Simulation summary

Task: estimate the DFT-LDA result for NbVO₅ [Ama2, orthorhombic] (remark: doubtful).
Answer: hole effective mass (harmonic mean over directions) 3.163 m_0

Q: What does PET-OMAD-S (machine-learned potential) give for Ge5Sn [P-3m1] (remark: metallic, and in good metals electrons carry most of the heat; the lattice part leaves out scattering by electrons, so may be too high)?
A: The average lattice thermal conductivity at 300 K is 12.86 W m⁻¹ K⁻¹, the κ_lat ⊥ c at 300 K is 14.35 W m⁻¹ K⁻¹, the κ_L along the c axis at 300 K is 9.892 W m⁻¹ K⁻¹ and the isotropic average of the lattice thermal conductivity tensor at 300 K in the absence of isotopic disorder is 13.69 W m⁻¹ K⁻¹.

Q: What does N12-SX give for Lu2CCl2 [R-3m] (at 1.5 GPa)?
A: The computed bandgap energy is 1.4 eV.

Task: estimate the DFT (PBEsol) result for BaCa₃Ge₈ [R32, rhombohedral] (-4.5% [0001] uniaxial strain, lateral dimensions fixed).
Answer: energy difference ΔE with respect to the unstrained lattice 15.58 meV atom⁻¹ and uniaxial stress (tension positive) -4.817 GPa